Simulation summary

With rigid-ion Morse (force field), we obtain for barium calcium zirconium oxide (BaCaZr$_{2}$O$_{6}$) in #38 (remark: without LO-TO splitting) a maximum zone-center phonon frequency (no LO-TO splitting) of 910 cm⁻¹.
Calculations on tin carbide (SnC$_{3}$) in #115 with HSE06@PBE yield a computed minimum direct band gap of 1.472 eV.
With PBE, we obtain for ScAlO3 in I4/mcm (at 4 GPa) a computed VBM–CBM gap of 2.74 eV.
With PBE, we obtain for C15 Pt$_{2}$Y a computed VBM–CBM gap of 0.00 eV. As measured, Pt2Y (Fd-3m) has a band gap of 0 eV (C15, a metal, no gap).